Computed values

formula, space group, method, result, experiment
WMo3N6, P63/mcm, DFT (r2SCAN), density 8.62 g/cm³; energy above competing phases -38 meV/atom; cohesive energy 5.93 eV/atom; states at Fermi level 0.02 per eV per atom, -
half-Heusler ZrNiSn, F-43m, DFT (r2SCAN), density 7.81 g/cm³; energy above competing phases -204 meV/atom; cohesive energy 5.29 eV/atom, "density = 7.81 g/cm³ (MgAgAs type, X-ray density, X-ray powder diffraction)"
Mn2Pd5I, P-4m2, DFT (r2SCAN), density 8.70 g/cm³; energy above competing phases 72 meV/atom; cohesive energy 3.89 eV/atom; states at Fermi level 0.62 per eV per atom, -
PbYBi10OSe8, Cm, r²SCAN+rVV10, density 8.06 g/cm³; energy above competing phases 101 meV/atom; cohesive energy 3.32 eV/atom; states at Fermi level 0.15 per eV per atom, -
Rh2TiIn, P4/mmm, DFT (r2SCAN), density 9.82 g/cm³; energy above competing phases 109 meV/atom; cohesive energy 5.16 eV/atom; states at Fermi level 0.72 per eV per atom, -
Cs2CaMgCl6, Fm-3m, r²SCAN+rVV10, density 3.22 g/cm³; energy above competing phases -2 meV/atom; cohesive energy 3.87 eV/atom, -
Tm3NiAl3Si2, P-62m, DFT (r2SCAN), density 7.20 g/cm³; energy above competing phases -39 meV/atom; states at Fermi level 0.36 per eV per atom, -
Ti3C2N, P-3m1, DFT (r2SCAN), density 5.04 g/cm³; energy above competing phases 27 meV/atom; states at Fermi level 0.25 per eV per atom, -
TlAg2AlS4, I-4, r²SCAN+rVV10, density 5.18 g/cm³; energy above competing phases 28 meV/atom; cohesive energy 3.64 eV/atom, -
lithium gallium telluride, R32, r²SCAN+rVV10, density 3.68 g/cm³; energy above competing phases 171 meV/atom; cohesive energy 2.96 eV/atom, -
Mg12Be12Al3Si22P47, P1, LAK, density 2.31 g/cm³; energy above competing phases 101 meV/atom, -
Re3Ni2Ir, Pmma, DFT (r2SCAN), density 18.23 g/cm³; energy above competing phases 75 meV/atom; cohesive energy 6.59 eV/atom; states at Fermi level 0.69 per eV per atom, -
Co2ZnB2, Pmmn, DFT (r2SCAN), density 7.73 g/cm³; energy above competing phases 65 meV/atom; cohesive energy 4.83 eV/atom; states at Fermi level 0.30 per eV per atom, -
cesium monosilicide, P4_2/nmc, r²SCAN+rVV10, density 3.52 g/cm³; energy above competing phases 12 meV/atom; cohesive energy 2.98 eV/atom, -
Ruddlesden–Popper Na2La2Ti3O10, -, DFT (r2SCAN), density 4.94 g/cm³; energy above competing phases 6 meV/atom; cohesive energy 6.38 eV/atom, -
CsAlO(TeO3), Pnma, DFT (r2SCAN), density 4.50 g/cm³; energy above competing phases 16 meV/atom; cohesive energy 4.66 eV/atom, -
RbBaTaO4, P4/nmm, DFT (r2SCAN), density 6.80 g/cm³; energy above competing phases 1 meV/atom; cohesive energy 6.11 eV/atom, -
W25Mo3GeAs, P4mm, DFT (r2SCAN), density 17.60 g/cm³; energy above competing phases 30 meV/atom; cohesive energy 7.44 eV/atom; states at Fermi level 0.43 per eV per atom, -
Hf2Ta13Hg3, Cmm2, DFT (r2SCAN), density 16.13 g/cm³; energy above competing phases 57 meV/atom; cohesive energy 6.51 eV/atom; states at Fermi level 0.85 per eV per atom, -
Sc2RuAl3, P6_3/mmc, DFT (r2SCAN), density 4.38 g/cm³; energy above competing phases -57 meV/atom; cohesive energy 4.89 eV/atom; states at Fermi level 0.64 per eV per atom, -
wurtzite indium arsenide, -, r²SCAN+rVV10, density 5.60 g/cm³; energy above competing phases 7 meV/atom; cohesive energy 3.21 eV/atom, "InAs (phase not stated): density = 5.67 g/cm³ (single crystal, 4 K); InAs (zinc blende, F-43m): cohesive energy = 549 kJ/mol"
Sc2SeS2, Immm, DFT (r2SCAN), density 3.39 g/cm³; energy above competing phases 13 meV/atom; cohesive energy 5.41 eV/atom, -
KHf3V8O24, P1, hybrid DFT (HSE06), density 4.45 g/cm³; energy above competing phases 59 meV/atom, -
Hf3AlC2, C2/m, DFT (r2SCAN), density 11.01 g/cm³; energy above competing phases 21 meV/atom; cohesive energy 7.20 eV/atom; states at Fermi level 0.24 per eV per atom, Hf3AlC2 (P63/mmc): density = 10.65 g/cm³ (theoretical density from lattice parameters)